Computed values

CoRh4 (space group C2/m) by r2SCAN (remark: doubtful) -> modulus of rigidity (Hill average) 115.6 GPa, E_Hill 301.7 GPa, Poisson's ratio (Voigt–Reuss–Hill average) 0.304, longitudinal sound velocity vl (polycrystalline) 5.912 km s⁻¹, polycrystalline shear wave velocity 3.135 km s⁻¹, Debye temperature ΘD from the average sound velocity 440.5 K
Al2BaS2Se2 (space group Cccm) by PBEsol -> modulus of rigidity (Hill average) 19.29 GPa, E_Hill 48.62 GPa, Poisson's ratio (Voigt–Reuss–Hill average) 0.260
BaO3Zn2 (space group Immm) by PBEsol -> modulus of rigidity (Hill average) 54.30 GPa, E_Hill 142.5 GPa, Poisson's ratio (Voigt–Reuss–Hill average) 0.312
I6KLaLiNa (space group R3) by MACE-MPA-0 (machine-learned potential) -> modulus of rigidity (Hill average) 4.91 GPa, E_Hill 13.03 GPa, elastic constant C11 20.52 GPa, elastic constant C12 10.13 GPa, elastic constant C13 8.51 GPa, elastic constant C33 18.41 GPa
Cs3KRb2S6 (space group Imm2) by r2SCAN -> modulus of rigidity (Hill average) 4.10 GPa, E_Hill 11.20 GPa, mixing energy relative to CsRbS2 and CsKS2 in the Imm2 structure -0.155 meV/atom, Poisson's ratio (Voigt–Reuss–Hill average) 0.366, longitudinal sound velocity vl (polycrystalline) 2.646 km s⁻¹, polycrystalline shear wave velocity 1.215 km s⁻¹
Cd4TeSe2S (space group Cm) by Stillinger-Weber (force field) -> modulus of rigidity (Hill average) 29.36 GPa, E_Hill 74.15 GPa, Γ-point frequency of the computational cell's topmost phonon branch 341.5 1/cm, mixing energy relative to Cd2SeS and Cd2TeSe in the Pmc21 structure 15.97 meV/atom, Poisson's ratio (Voigt–Reuss–Hill average) 0.263, longitudinal sound velocity vl (polycrystalline) 4.036 km s⁻¹
Ga2MgRu (space group P21/c) by PET-OMat-S (machine-learned potential) -> modulus of rigidity (Hill average) 37.98 GPa, E_Hill 100.2 GPa, Poisson's ratio (Voigt–Reuss–Hill average) 0.320, longitudinal sound velocity vl (polycrystalline) 4.687 km s⁻¹, polycrystalline shear wave velocity 2.413 km s⁻¹, Debye temperature ΘD from the average sound velocity 313.8 K
OSSi (space group I212121) by HSE06 -> modulus of rigidity (Hill average) 28.18 GPa, E_Hill 65.51 GPa, Poisson's ratio (Voigt–Reuss–Hill average) 0.163, longitudinal sound velocity vl (polycrystalline) 5.578 km s⁻¹, polycrystalline shear wave velocity 3.541 km s⁻¹, Debye temperature ΘD from the average sound velocity 436.4 K
Pt5Ni (space group Pm) by MACE-MPA-0 (machine-learned potential) -> modulus of rigidity (Hill average) 44.85 GPa, E_Hill 126.2 GPa, Poisson's ratio (Voigt–Reuss–Hill average) 0.406, longitudinal sound velocity vl (polycrystalline) 3.881 km s⁻¹, polycrystalline shear wave velocity 1.541 km s⁻¹, Debye temperature ΘD from the average sound velocity 210.0 K
In6S3SeTe4 (space group P1) by PET-OMat-S (machine-learned potential) -> modulus of rigidity (Hill average) 17.52 GPa, E_Hill 44.58 GPa, Γ-point frequency of the computational cell's topmost phonon branch 206.1 1/cm, Poisson's ratio (Voigt–Reuss–Hill average) 0.272, longitudinal sound velocity vl (polycrystalline) 3.100 km s⁻¹, polycrystalline shear wave velocity 1.735 km s⁻¹
AuBa2P (space group I4/mmm) by r2SCAN -> modulus of rigidity (Hill average) 23.49 GPa, E_Hill 59.28 GPa, elastic constant C11 71.12 GPa, elastic constant C12 33.80 GPa, elastic constant C13 19.49 GPa, elastic constant C33 85.33 GPa
Ti6CSb2 (space group Fm-3m) by PET-OMat-S (machine-learned potential) -> modulus of rigidity (Hill average) 36.00 GPa, E_Hill 98.74 GPa, elastic constant C11 194.5 GPa, elastic constant C12 69.14 GPa, elastic constant C13 122.1 GPa, elastic constant C33 136.2 GPa